compound, system, theory, remark, result
a free-standing (110) film of 6 cation layers cut from tetragonal (P42/nmc) Hf0.5Zr0.5O2, "indexed on a 3.6 × 3.6 × 5.2 Å cell, Hf and Zr in alternate planes, with 1 HCl taken up on each face per 26 Å² cell", one-shot HSE06 on r2SCAN+rVV10 orbitals and geometries, not checked against measurements; it may have no barrier to the lower form; sensitive to the arrangement of H; only metastable; the k-mesh can miss a band edge, ionisation energy (mean of both faces) 7.91 eV; electron affinity (mean of both faces) 2.59 eV; calculated band gap (counting any surface states) 5.31 eV
isolated slab with 3 metal-atom layers built from bulk antipolar Pbca ZrO2 in the (100) orientation, "indexed on a 10.1 × 5.3 × 5.1 Å cell, bare", HSE06 on r2SCAN+rVV10 geometries, not checked against measurements; it may have no barrier to the lower form; only metastable; the k-mesh can miss a band edge, ionisation energy (face with the higher vacuum level) 8.09 eV; ionisation energy (face with the lower vacuum level) 7.72 eV; electron affinity (face with the higher vacuum level) 3.30 eV; electron affinity (face with the lower vacuum level) 2.93 eV; calculated band gap (counting any surface states) 4.78 eV
Pca2_1 HfO2 (101) slab in vacuum (8 cation layers), "polar axis c, with 3 × (O added as a peroxide) on each face per 36 Å² cell", one-shot HSE06 on r2SCAN+rVV10 orbitals and geometries, not checked against measurements; it may have no barrier to the lower form; only metastable; the k-mesh can miss a band edge, ionisation energy (polarization's positive face) 5.37 eV; ionisation energy (polarization's negative face) 8.25 eV; electron affinity (polarization's positive face) 2.85 eV; electron affinity (polarization's negative face) 5.72 eV; calculated band gap (counting any surface states) 2.52 eV